DFT results

## CaCl8Mg3 (space group C2/m, no. 12)
PET-MAD-S 1.6+D3(BJ) (machine-learned potential) results
average volume per atom: 23 Å³/atom

## LiSnSb (space group Cmc21)
PBEsol results
average volume per atom: 24 Å³/atom